Computed values

rearranged form of amorphous Si3N4 with F and NH, one impact of a neutral 50 eV Ar atom, incident at 30° from the normal, on a line that passes 0.63 Å from N 1.0 Å below the top and 1.27 Å from H 0.8 Å below the top, slab at 0 K
functional: r²SCAN molecular dynamics
remark: the slab is thin for this impact; one trajectory, not a mean; a learned potential made the glass
maximum depth d_max of Ar below the topmost host atom (negative above it): 0.38 angstrom